We ran r²SCAN on CaAlH5 (P21/c) and found that its effective mass of electrons at an angle of 20° to the normal of the (100) plane is 0.72 m_0, its effective mass of electrons along the crystallographic b axis is 0.76 m_0 and its effective mass of electrons at an angle of 20° to the crystallographic c axis is 0.92 m_0.